{"compound": "cubic ordered Ba0.875Ca0.125", "space_group": "Fm-3m", "system": "Li(Ca) center, 1 in 4", "method": "DFT-HSE06", "remark": "doubtful: it includes the strain energy of another functional's geometry", "substitution energy [eV]": 0.31}
{"compound": "hexagonal Zn2Pt3Mg3", "space_group": "P63/mcm", "system": "Al(Zn) center, 1 in 8", "method": "PET-OMAD-S (machine-learned potential)", "substitution energy [eV]": -0.85}